formula & symmetry & system & method & remark & result \\
\hline
B1-SrO/B1-BaO (111) superlattice & - & single P-3m1 domain at 0 K, 2 then 1 cation planes repeated, cell clamped at its stress-free dimensions, pseudocubic axes c ≥ b ≥ a & DFT-PBEsol & not checked against measurements & average static permittivity ⟨ε_s⟩ 29.7; cross-plane static dielectric constant κ 28.2; ε_a(0) 29.7; b-axis static k value 29.7; total (ionic + electronic) dielectric constant in the c direction 29.7 \\
gaseous IrCp(CO)(CNMe) & - & name: carbonyl(cyclopentadienyl)(methyl isocyanide)iridium & binary-encounter-Bethe (BEB) theory on Hartree-Fock orbitals with an ωB97M-V threshold & not checked against measurements; Hartree-Fock's electronic state may differ from DFT's & maximum total EI cross section 25.5 Å²; incident electron energy at maximum ionization cross section 77 eV \\
Si & Fd-3m & recoiling Si atom, bonded to 4 Si, 144-atom cell at 0 K, kicked about 3° off [100], 52° from pointing at a bonded neighbour, on a line that passes 1.9 Å from the Si atom 1.4 Å ahead, one trajectory after a recoil of 15.7 eV & DFT-r2SCAN & not checked against measurements & max. PE over trajectory frames (perfect lattice taken as zero) 14.18 eV \\
gas-phase ion-pair formation e⁻ + BMe2(OEt) → BMe(OEt)⁺ + CH3⁻ + e⁻ & - & - & CCSD(T)//ωB97X-D3(BJ) & not checked against measurements & 0 K thermochemical limit for the reaction 9.88 eV \\
neutral Mg atom interacting with a neutral Te atom in vacuum & - & lowest-lying state found, taken as positive with the positive pole at Te & scalar-relativistic r2SCAN & - & electric dipole moment at an internuclear distance of 2 Å -5.84 D; electric dipole moment at an internuclear distance of 2.2 Å -6.44 D; electric dipole moment at an internuclear distance of 2.4 Å -6.86 D \\
fluorinated monoclinic HfO2(-111) with a surface F density of 18.3 × 10¹⁴ cm⁻² & - & surface F atom (bonded to Hf; 0.5 Å below the adsorbate-free surface's top heavy atom) beside intact adsorbed HCOOH, adsorption density 0.76 nm⁻² & HSE06 ΔSCF on r2SCAN+rVV10 geometries & its lab check passed, but had no case like this; the surface is metastable, as it has a lower form; a bond of the surface opens & F 1s core ionization energy (relative to the vacuum level of the surface with no adsorbate, calibrated using one experimental peak) 691.15 eV \\
hydroxylated wurtzite ZnO(0001), with 5.6 bridging OH per nm² & - & reaction OH* + aniline → NHPh* + H2O, 1.08 nm² cell, gas at 10 Pa & transition-state theory on optB88-vdW//r2SCAN+rVV10 & r2SCAN+rVV10 missed its lab check on sticking probabilities; includes a rearrangement of the surface; no saddle was found; the polar slab has an unscreened field & log10 of the site-normalised net rate (s⁻¹) at 150 °C, parallel reactions not considered 1.8; log10 of the site-normalised net rate (s⁻¹) at 250 °C, parallel reactions not considered 4.1; log10 of the site-normalised net rate (s⁻¹) at 350 °C, parallel reactions not considered 4.0; log10 of the site-normalised net rate (s⁻¹) at 450 °C, parallel reactions not considered 3.8 \\
single indium atom on free-standing graphene with a triple vacancy & - & - & RPBE on r2SCAN+rVV10 geometries & not checked against measurements; leaving the opening costs more; this method shows no barrier at that structure & through-sheet diffusion barrier from the deepest site -0.23 eV \\
a free-standing (011) film of 7 cation layers cut from monoclinic (P21/c) Hf0.5Zr0.5O2 & - & Hf and Zr in alternate planes, bare & HSE06 on r2SCAN+rVV10 geometries & not checked against measurements; the k-mesh can miss a band edge & electron affinity from the bulk band edge for the surface with the higher vacuum level 2.05 eV; χ (bulk CBM, lower-E_vac side) 1.62 eV \\
Ir & Fm-3m & free-standing 0.84 nm diameter [100] nanowire, 15 atoms per unit cell & DFT-r2SCAN & the relaxation wasn't fully converged; magnetic here, unlike the bulk, perhaps spuriously; functionals differ widely on its moments; a lower magnetic state may have been missed & DOS at E_F 1.16 states/(eV atom) \\
gas-phase ligand exchange Mo(N(CH3)2)4 + SiH2Cl2 → Mo(N(CH3)2)3Cl + SiH2ClN(CH3)2 & - & - & ωB97X-D3(BJ) & - & change in entropy from reactants to products at 298 K and 1 bar 25.0 J/(mol K); ΔZPE of reaction 4.0 kJ/mol \\
reaction Ru(C6H6)(chd)* → Ru(cyclo[CCHCHCHCHCH])(chd)* + H* on Ru(0001) precovered with 3.8 CO per nm² & - & 1.59 nm² cell, chd: 1,3-cyclohexadiene & optB88-vdW//rev-vdW-DF2 & this method puts whole depositions too far uphill & ΔE of reaction with adsorbates at infinite separation -2.20 eV \\
amorphous-phase InGaZnO4 & - & Ga atom (bonded to 4 O; 2.24 Å from the defect) at an O vacancy holding one H (charge +1; as H on metal; the missing O was bonded to 2 Ga and 1 Zn; nearest metals Zn at 2.2 Å, Ga at 2.2 Å, Ga at 2.4 Å, Zn at 2.8 Å and Ga at 3.2 Å) & DFT-r2SCAN & such values missed their lab check; a learned potential made the glass & ⁷¹Ga quadrupole coupling constant (C_Q) -21.3 MHz; asymmetry η_Q of the quadrupole coupling tensor 0.88 \\
neutral He atom interacting with a neutral Hg atom in vacuum & - & lowest-energy state found, with respect to the isolated atoms & scalar-relativistic LDA & not checked against measurements & V(r = 0.1 Å) 9735.1 eV; V(r = 0.125 Å) 6629.4 eV; V(r = 0.15 Å) 4714.9 eV; V(r = 0.2 Å) 2616.4 eV; V(r = 0.25 Å) 1609.8 eV; V(r = 0.3 Å) 1065.2 eV \\
zinc-blende GaAs & - & point defect As_{i}, q = -1 & DFT-r2SCAN & such values missed their lab check; one k-point can split like atoms by about 0.3 eV & initial-state contribution to the As 3d XPS binding-energy shift from the pristine crystal, averaged over 2 atoms 1.2 Å from the defect centre -1.12 eV; initial-state contribution to the As 3d XPS binding-energy shift from the pristine crystal, averaged over 2 atoms 3.7 Å from the defect centre -0.22 eV; initial-state contribution to the As 3d XPS binding-energy shift from the pristine crystal, averaged over 2 atoms 4.0 Å from the defect centre -0.39 eV; initial-state contribution to the As 3d XPS binding-energy shift from the pristine crystal, averaged over 2 atoms 4.2 Å from the defect centre -0.34 eV \\
amorphous-phase Ga2O3 & - & O atom (bonded to 3 Ga at 1.92 to 2.03 Å), non-defective cell, melt-quench realization 2 & HSE06 on r2SCAN geometries & such values missed their lab check; a learned potential made the glass & ¹⁷O quadrupole coupling C_Q (eQV_zz/h) 3.49 MHz \\
gaseous MoO2Cl(py) & - & name: chlorodioxo(pyridine)molybdenum & ωB97M-V//ωB97X-D3(BJ) & not checked against measurements; spin-contaminated & adiabatic electron affinity EA_ad 1.58 eV \\
the reaction Al(CH3CH(CH2)CH3)2Br* → Al(CH3CH(CH2)CH3)2* + Br* on Al-terminated Al3Ta(110) & - & - & optB88-vdW//rev-vdW-DF2 & the same calculation in rev-vdW-DF2 missed its lab check & energy barrier for the surface reaction from the adsorbed initial state 0.28 eV; energy of the activated complex relative to the reactant in the gas phase -1.49 eV \\
clean Cu(111) compared with amorphous SiO2 with an OH density of 4.1 nm⁻² & - & initial uptake of HfCl4 after the inhibitor 2,2,6,6-tetramethyl-3,5-heptanedione (enol) (100 Pa; a full layer wherever it stays), precursor pressure at the surface 10 Pa & transition-state theory on optB88-vdW//r2SCAN+rVV10 (no better than guessing on published processes) & r2SCAN+rVV10 missed its lab check on sticking probabilities; first steps on ideal surfaces, not a film's selectivity; one patch of a glass that a learned potential made; the limits are for a further step that takes 1 s or no time; the slab has a lower form; this approach missed its lab check on selectivity; uptake on Cu(111) may be too high; uptake on SiO2 is rough & log10 uptake-rate ratio, Cu(111) over SiO2, at 350 °C (lower bound) -8.7; upper bound for the uptake rate on Cu(111) relative to that on SiO2, as log10, at 350 °C 1.9 \\
the gas-phase dissociative ionization e⁻ + CH2NMe2 → MeN=CH2⁺ + CH3 + 2 e⁻ & - & parent molecule: dimethylaminomethyl radical & PBE0-D3(BJ)//ωB97X-D3(BJ) & not checked against measurements & 0 K thermochemical limit for the reaction 9.83 eV \\
bare Mo(110) & - & surface Mo atom (bonded to 10 Mo, and to O of the adsorbate; level with the adsorbate-free surface's top heavy atom; one of 2 alike) beside reacted N2O (split into N2 (on Mo) and O (on Mo)), coverage 0.89 per nm² & r2SCAN on r2SCAN+rVV10 geometries & other products may be lower & net Bader charge of the molybdenum atom in the ground state 0.31 e; Bader charge of Mo with the core hole (hole charge included) -0.13 e; spread of initial-state Mo 3d5/2 binding-energy shifts over like sites (maximum minus minimum) 0.24 eV \\
the gas-phase dissociative ionization e⁻ + c-C2H4O → C2H3O (SMILES [CH]1CO1) + H⁺ + 2 e⁻ & - & parent molecule: ethylene oxide & PBE0-D3(BJ)//ωB97X-D3(BJ) & - & 0 K thermochemical limit for the reaction 17.90 eV \\
amorphous phase of In-Ga-Zn-O with 2:1:1 cation stoichiometry & - & O atom (bonded to 2 In, 1 Ga and 1 Zn; 3.01 Å from the defect) at an O vacancy holding one H (charge -1; as H on metal; the missing O was bonded to 1 Ga and 2 Zn; nearest metals Zn at 1.6 Å, Ga at 1.6 Å, Zn at 2.2 Å, Zn at 2.6 Å and In at 3.3 Å) & LAK on r2SCAN geometries & such values missed their lab check; a learned potential made the glass; the structure isn't a minimum in HSE06; it may ionize in a larger cell; metals trap two of the electrons, and in HSE06 such forms are almost never as stable as charge +1 & ¹⁷O quadrupole coupling C_Q (eQV_zz/h) 2.61 MHz \\
Pd5ZnP & P4/mmm & J ⟂ [100] within the (001) surface plane, single crystal, Fuchs-Sondheimer-type diffuse surfaces with p = 0 & r2SCAN + a Boltzmann size-effect model & not checked against measurements; its bulk resistivity comes from a calculation that missed its lab check & electrical resistivity as a 5 nm thin film at 295 K 25.7 micro-ohm cm; electrical resistivity as a 10 nm thin film at 295 K 19.7 micro-ohm cm; electrical resistivity as a 20 nm thin film at 295 K 16.3 micro-ohm cm \\